Computed values

Calculations on C2H2 adsorbed on Pt(111) with rev-vdW-DF2 yield a shortest C-Pt distance (adsorbate C, surface Pt) of 2.00 Å, a C–H bond length in the adsorbate of 1.09 Å and an adsorbate C–C bond length of 1.39 Å.